Computed values

PBE run on M'-YTaO₄(0 1 0), 16.6 Å thin film finished: VBM depth below vacuum = 7.54 eV
PBE run on β-Si3N4 in P63/m, neutral N vacancy (site 2 of 2), 42-atom cell finished: M_tot per cell = 1 μ_B, max. atomic spin moment m_s = 0.050 μ_B
r2SCAN run on TaWN₂ in #25, C_N (next to 2 Ta and 4 W), with 4.17% carbon finished: electronic DOS in a window of about ±0.4 eV centered on the Fermi energy = 0.355 states/eV per atom
PBEsol run on tetragonal LaC2 in I4/mmm finished: electronic DOS in a window of about ±0.4 eV centered on the Fermi energy = 0.322 states/eV per atom
BLYP run on Ge₇C in #215 finished: electronic DOS in a window of about ±0.4 eV centered on the Fermi energy = 0.119 states/eV per atom
PBEsol run on Sb4S3SeTe2, neutral Te-on-Sb antisite (site 1 of 4) in a sheet, 20-atom cell, from the pure elements finished: defect formation energy = 1.16 eV
PET-OMat-S (machine-learned potential) run on CoAgCu₃(0 1 0) in #44, 7.3 Å thin film finished: surface energy σ = 1.51 J/m2
WC run on ZnGePAs in R3m, (11-20) surface, 4.0 Å film finished: VBM depth below vacuum = 5.45 eV
rigid-ion Morse (force field) run on Mg₅ZnO₆(1 0 0) in #12, 9.0 Å thin film finished: surface energy σ = 2.00 J/m2
LDA run on PtPd₃Ni₂Si₃(0 1 0) in #38, 15.8 Å thin film finished: electronic DOS in a window of about ±0.2 eV centered on the Fermi energy = 0.286 states/eV per atom
r²SCAN+rVV10 run on rutile TiO₂(1 1 0), 12.9 Å thin film finished: CBM depth below vacuum = 5.25 eV; vs experiment: TiO2 (rutile, P42/mnm): electron affinity = 4 eV (single crystal, vacuum-reduced n-type, derived using Au work function 4.9 eV, Au Schottky barrier height)
PBEsol run on Al4P2AsSb in R3m, (11-20) surface, 10.0 Å film finished: CBM depth below vacuum = 4.67 eV
PET-OMAD-S (machine-learned potential) run on Mg₆SSe₂Te₃ in #8 finished: formation energy per atom = -1.03 eV atom⁻¹
PBEsol run on Ti₅C₂N₃(1 0 0) in #12, 13.4 Å thin film finished: electron work function = 3.27 eV
r2SCAN run on TaSnS2 in P63/mmc, neutral O interstitial, 32-atom cell (remark: doubtful: the k-mesh, or the interpolation on it, may be too coarse) finished: electronic DOS in a window of about ±0.4 eV centered on the Fermi energy = 0.277 states/eV per atom
LDA run on CuBiOTe(1 0 0) in #129, 6.0 Å thin film (remark: doubtful: it includes the strain energy of another functional's geometry) finished: surface energy σ = 0.72 J/m2